DFT results

hexagonal AlPtHf [P6$_{3}$/mmc, #194] | SevenNet-0 (machine-learned potential) (remark: without LO-TO splitting) | top zone-centre optical mode 319 cm⁻¹
rhombohedral BiZnAsSe [R3m, #160], cell parameters taken from ZnInAsSe | hybrid DFT (HSE06) (remark: without LO-TO splitting) | top zone-centre optical mode 251 cm⁻¹